Simulation summary

r2SCAN+rVV10 predicts that atomic H adsorbed on the clean GaAs(110) surface (surface concentration 0.74E14 cm-2) has a deformation energy of the surface of 1.28 eV, an interaction energy of the deformed adsorbate and surface of -2.94 eV, a nonlocal dispersion term of the adsorption energy of -0.02 eV, a zero-point energy change on adsorption of 0.20 eV and a highest harmonic wavenumber of the adsorbate of 2170 cm-1.